First-principles data

NaMnCl3 (R-3), +3% biaxial strain in the (11-20) plane; DFT-PBEsol; lowest zone-center optical phonon frequency (negative if imaginary) 78.46 cm⁻¹
monoclinic InAuAs<sub>2</sub> (P2/m, No. 10); PET-OMat-S (machine-learned potential); lowest zone-center optical phonon frequency (negative if imaginary) 59.54 cm⁻¹
monoclinic YSc<sub>3</sub>Al<sub>4</sub>Ge<sub>4</sub> (Cm, No. 8); DFT-PBEsol (remark: without LO-TO splitting); highest-frequency Γ mode without LO–TO splitting 352 cm⁻¹
trigonal ordered In<sub>0.5</sub>Al<sub>0.5</sub>N (P3m1, No. 156); DFT-PBEsol; V/N 12.9 Å³ per atom
tetragonal Zr<sub>3</sub>Au (P4/mmm, No. 123), on the lattice of Nb3Au; WC; (ρλ)_ab 6.782 10⁻¹⁶ Ω m²; product of resistivity and electron mean free path along the c direction 9.550 10⁻¹⁶ Ω m²
cubic TiTaNbIr (F-43m, No. 216); r2SCAN+SOC; V/N 16.2 Å³ per atom
monoclinic GaAlInB<sub>2</sub>N<sub>5</sub> (Cm, No. 8), -1.6% biaxial strain in the (001) plane; DFT-PBEsol; ε<sub>s</sub> 12.6
Cd6HfO8 (Fm-3m), on the lattice of Ca6HfO8; DFT-HSE06; calculated smallest direct gap 1.410 eV
Sn4SSeTe2 (R3m); DFT-r2SCAN; calculated smallest direct gap 0.302 eV
Ni2CuGa (I4/mmm); DFT-HSE06; calculated energy gap 0.00 eV
tetragonal HfPt<sub>2</sub>Au (I4/mmm, No. 139), +0.5% biaxial strain in the (001) plane; PET-MAD-S 1.6 (machine-learned potential); V/N 16.8 Å³ per atom
B8 BaO, -2.4% uniaxial strain along [1-100]; rigid-ion Morse (force field); elastic strain energy 1.775 meV atom⁻¹; applied uniaxial stress (σ > 0 for tension) -1.083 GPa
Zr3PdPt2Zn3In3 (Imm2), at 10 GPa; PET-OMAD-S (machine-learned potential); V/N 16.4 Å³ per atom
rhombohedral HfCoNiSi<sub>3</sub> (R3m, No. 160); WC; calculated energy gap 0.00 eV
orthorhombic ZrTa<sub>2</sub>C (Cmmm, No. 65), -1% biaxial strain in the (001) plane; optPBE-vdW; V/N 16.2 Å³ per atom
Ga4NAs2Sb (I-42m), at 1.5 GPa; DFT-HSE06; lowest zone-center optical phonon frequency (negative if imaginary) 83.08 cm⁻¹
tetragonal La<sub>5</sub>LuIn<sub>2</sub>N<sub>2</sub> (I4/mmm, No. 139); DFT (LDA); enthalpy of formation -1.02 eV per atom
hexagonal ScCuSi (P6<sub>3</sub>/mmc, No. 194), -1.6% biaxial strain in the (0001) plane; DFT-r2SCAN; out-of-plane strain normal to (0001) 2.326 %
orthorhombic LaFeRhSi<sub>2</sub> (F222, No. 22); DFT-r2SCAN; V/N 17.0 Å³ per atom
tetragonal LiMn<sub>2</sub>GaO<sub>4</sub> (I-42m, No. 121); MACE-MPA-0 (machine-learned potential) (remark: not the ground state; without LO-TO splitting); highest-frequency Γ mode without LO–TO splitting 580 cm⁻¹
trigonal ordered Ga<sub>0.375</sub>Al<sub>0.625</sub>N (P3m1, No. 156); DFT (LDA); calculated energy gap 3.19 eV
trigonal Al<sub>2</sub>B<sub>4</sub>As<sub>3</sub>Sb<sub>3</sub> (P3m1, No. 156); DFT-r2SCAN (remark: doubtful: two programs disagree under PBEsol); c-axis length 18.66 Å
tetragonal TiV<sub>5</sub>Sb<sub>2</sub> (P-4m2, No. 115); DFT-r2SCAN; lattice parameter a 4.959 Å; c-axis length 4.946 Å; theoretical density 7.454 g/cm³; average nearest-neighbour interatomic distance 2.545 Å
ilmenite ZnSnO<sub>3</sub>; r2SCAN+rVV10; V/N 11.3 Å³ per atom
monoclinic ordered HfSe<sub>1.75</sub>S<sub>0.25</sub> (Cm, No. 8); r2SCAN+rVV10; calculated smallest direct gap 0.879 eV
monoclinic P<sub>2</sub>Se<sub>3</sub> (P2<sub>1</sub>/m, No. 11); DFT-PBEsol; lowest zone-center optical phonon frequency (negative if imaginary) 67.75 cm⁻¹
monoclinic Cu<sub>2</sub>MgSnS<sub>2</sub>Se<sub>2</sub> (C2, No. 5); r2SCAN+D3(BJ) (remark: doubtful: it includes the strain energy of another functional's geometry); enthalpy of formation -0.69 eV per atom
hexagonal Mo<sub>4</sub>InGeC<sub>2</sub> (P-6m2, No. 187); DFT-PBEsol; bulk modulus 208 GPa
orthorhombic AuAgIn<sub>3</sub>Sn (Pmm2, No. 25); PET-MAD-S 1.6 (machine-learned potential); V/N 24.3 Å³ per atom
orthorhombic LiSi<sub>2</sub>P<sub>3</sub> (Imm2, No. 44); rev-vdW-DF2; calculated energy gap 0.31 eV
Na3LiCu4S4 (C2/m); HSE12s; hole eff. mass (directional harmonic avg.) 0.370 m_e; largest normal-mode wavenumber at the simulation cell's Brillouin-zone center 334.0 cm⁻¹; mixing energy relative to NaCuS and LiCuS in the P63/mmc structure 7.881 meV atom⁻¹
tetragonal YNiHgSn<sub>2</sub> (I-4m2, No. 119); DFT-PBEsol (remark: without LO-TO splitting); highest-frequency Γ mode without LO–TO splitting 211 cm⁻¹